| compound | space group | method | remark | ΔH_mix relative to Ru2CoNiSi8 (C2/m) and V2CoNiSi8 (C2/m) [meV/atom] |
|---|---|---|---|---|
| NiCoRuVSi8 | Cm, monoclinic | AM05 | doubtful: it includes the strain energy of another functional's geometry | 16.76 |